RPBE predicts that Ru grain-boundary diffusion in fcc Rh along the Σ5 (210)[001] symmetric tilt boundary (remark: the same calculation in r2SCAN missed its lab check; not relaxed in its magnetic state) has an energy of the Ru_Rh–v_Rh pair above the most favourable Ru configuration there of 1.06 eV.